{"compound": "AlGaN (Al fraction 0.75)–AlGaN (Al fraction 0.4375) heterointerface, strained to AlN (0001)", "method": "HSE06 + SOC", "conduction band offset of Al0.4375Ga0.5625N with respect to Al0.75Ga0.25N [eV]": -0.436, "calculated E_g(Al0.75Ga0.25N) [eV]": 5.042, "calculated E_g(Al0.4375Ga0.5625N) [eV]": 4.265}
{"compound": "tetragonal ZrO2(100)/ZnSnF6(01-12) heterojunction", "method": "r2SCAN+rVV10 with HSE06 band edges", "valence band offset of ZrO2 with respect to ZnSnF6 [eV]": 4.68, "conduction band offset of ZrO2 with respect to ZnSnF6 [eV]": 4.05}
{"compound": "Pm-3m KZnF3(100) on I-42d MgSiAs2(001)", "method": "r2SCAN+rVV10", "work of separation [J/m^2]": 1.47, "shortest interatomic distance across the interface [Å]": 1.90, "potential step due to the interface dipole [eV]": -0.58}
{"compound": "Mo(111) with a BaF2(111) overlayer", "method": "r2SCAN+rVV10", "remark": "an idealized interface; this method failed its lab check", "static (relaxed-ion) inverse interfacial capacitance [m²/F]": -0.5, "interface contribution to EOT (relaxed ions) [Å]": -0.2}
{"compound": "Ni(111)/orthorhombic perovskite-structured LaScO3(001)", "method": "r2SCAN+rVV10 with HSE06 band edges", "barrier height Φ_Bn [eV]": 2.50}
{"compound": "Pm-3m NbO(110) on Fd-3m HfMo2(110)", "method": "r2SCAN+rVV10", "work of separation [J/m^2]": 4.02, "shortest interatomic distance across the interface [Å]": 2.14, "ΔΦ (NbO relative to HfMo2) [eV]": -1.45}
{"compound": "rhombohedral Ga2O3(01-12) with a Cu3TaS4(110) overlayer", "method": "r2SCAN+rVV10", "work of separation [J/m^2]": 0.70, "shortest interatomic distance across the interface [Å]": 1.92, "potential step due to the interface dipole [eV]": 1.16}
{"compound": "rhombohedral InSe(0001)/MgF2(101) heterojunction", "method": "r2SCAN+rVV10 with HSE06 band edges", "valence band offset of InSe with respect to MgF2 [eV]": 4.61, "conduction band offset of InSe with respect to MgF2 [eV]": -3.89}
{"compound": "WS2(0001) with an YPd3(111) overlayer", "method": "r2SCAN+rVV10", "remark": "this method failed a lab check: work of separation", "work of separation [J/m^2]": 1.12}
{"compound": "Nb3Ga on amorphous HfO2", "method": "r2SCAN meta-GGA", "remark": "a learned potential made the glass", "workfunction of the detached gate metal [eV]": 3.977, "unrelaxed work of adhesion [J/m^2]": 2.292}
{"compound": "Ca4Bi2O(001)/SrN2O6(100) heterojunction", "method": "r2SCAN+rVV10 with HSE06 band edges", "valence band offset of Ca4Bi2O with respect to SrN2O6 [eV]": 5.47, "conduction band offset of Ca4Bi2O with respect to SrN2O6 [eV]": 0.61}
{"compound": "BaMg2As2(0001) covered by LiZn(111)", "method": "r2SCAN+rVV10 with HSE06 band edges", "remark": "this method failed a lab check: a barrier's change between two metals on one substrate", "barrier height Φ_Bn [eV]": 0.10, "barrier height Φ_Bp [eV]": 1.47}
{"compound": "Pd(111) contact to 1L-WS2", "method": "r2SCAN+rVV10 with HSE06 band edges", "remark": "this method failed a lab check: a barrier's change between two contacts, against spectra", "barrier height Φ_Bn [eV]": 1.051, "barrier height Φ_Bp [eV]": 1.015}
{"compound": "ZrO2 with a crystalline AuNb overlayer", "method": "r2SCAN meta-GGA", "remark": "a learned potential made the glass", "workfunction of the detached gate metal [eV]": 4.168, "unrelaxed work of adhesion [J/m^2]": 2.860}
{"compound": "Ge(100) with a MoP(10-10) overlayer", "method": "r2SCAN+rVV10", "shortest interatomic distance across the interface [Å]": 2.31, "potential step due to the interface dipole [eV]": 0.98}
{"compound": "TiN(100) with a BiTi8O7(010) overlayer", "method": "r2SCAN+rVV10", "work of separation [J/m^2]": 1.70, "shortest interatomic distance across the interface [Å]": 2.13, "ΔΦ (BiTi8O7 relative to TiN) [eV]": 0.25}
{"compound": "ScRh/α-Ga2O3(0001) Schottky junction", "method": "r2SCAN meta-GGA", "γ_int [J/m^2]": -2.00}
{"compound": "crystalline W3TiN4 on amorphous Al2O3 with 7 O/nm² between them", "method": "r2SCAN with HSE06 band edges", "remark": "a learned potential made the glass; doubtful", "barrier height Φ_Bp [eV]": 2.608}
{"compound": "crystalline Ti3VC4 on amorphous ZrO2", "method": "r2SCAN meta-GGA", "remark": "a learned potential made the glass", "workfunction of the detached gate metal [eV]": 4.003, "unrelaxed work of adhesion [J/m^2]": 1.627}
{"compound": "GaSb(100) with a Pd3Sn(100) overlayer", "method": "r2SCAN+rVV10", "remark": "this method failed a lab check: work of separation", "work of separation [J/m^2]": 2.93}
{"compound": "ZnO–MgZnO (Mg fraction 0.125) heterointerface, strained to Al0.1875Ga0.8125N (10−10)", "method": "HSE06 + SOC", "remark": "this method failed a lab check: barrier for holes", "valence band offset of ZnO with respect to Mg0.125Zn0.875O [eV]": 0.117}
{"compound": "Ru(0001) on Sb2O3(100) (valentinite structure)", "method": "r2SCAN+rVV10", "remark": "this method failed a lab check: a work of adhesion's change between two substrates", "work of separation [J/m^2]": 0.97, "W_ad (capped at 2γ_metal) [J/m^2]": 0.97, "Young–Dupré contact angle [deg]": 134}
{"compound": "La2O2Te(101) with a LaCu2(10-11) overlayer", "method": "r2SCAN+rVV10", "remark": "this method failed a lab check: work of separation", "work of separation [J/m^2]": 1.22}
{"compound": "Pd(001)/MnP-structured NiSi(210)", "method": "r2SCAN+rVV10", "interlayer distance at the interface [Å]": 1.22}
{"compound": "AlGaAs2(112) [zincblende (110)] with a Ti2GaC(0001) overlayer", "method": "r2SCAN+rVV10", "shortest interatomic distance across the interface [Å]": 2.52, "potential step due to the interface dipole [eV]": 0.39}
{"compound": "largely disordered Ba3Re on amorphous HfO2 with 7 O/nm² between them", "method": "r2SCAN meta-GGA", "remark": "a learned potential made the glass; this method failed its lab check", "effective work function [eV]": 3.429}
{"compound": "ZnP2(001) with an Ag2BaSnSe4(001) overlayer", "method": "r2SCAN+rVV10", "work of separation [J/m^2]": 0.75, "shortest interatomic distance across the interface [Å]": 2.44, "potential step due to the interface dipole [eV]": -0.07}
{"compound": "Ni/ZnO(10-10) Schottky junction", "method": "r2SCAN meta-GGA", "γ_int [J/m^2]": 2.00}
{"compound": "cubic ZrO2(110) with an AlInP2(100) [zincblende (110)] overlayer", "method": "r2SCAN+rVV10", "work of separation [J/m^2]": 1.29, "shortest interatomic distance across the interface [Å]": 1.72, "potential step due to the interface dipole [eV]": 2.64}
{"compound": "CdSTe (Te fraction 0.3125)–InAs heterointerface, strained to GaSb (110)", "method": "HSE06 + SOC", "remark": "this method failed a lab check: barrier for electrons", "conduction band offset of InAs with respect to CdS0.6875Te0.3125 [eV]": -0.433}
{"compound": "In(101) on TaSi2(11−21) (C40 structure)", "method": "r2SCAN+rVV10", "work of separation [J/m^2]": 1.79, "W_ad (capped at 2γ_metal) [J/m^2]": 1.03, "Young–Dupré contact angle [deg]": 0, "interlayer distance at the interface [Å]": 2.17}
{"compound": "TiN(001)/ilmenite-structured ZnTiO3(10−14)", "method": "r2SCAN+rVV10 with HSE06 band edges", "barrier height Φ_Bn [eV]": 0.68}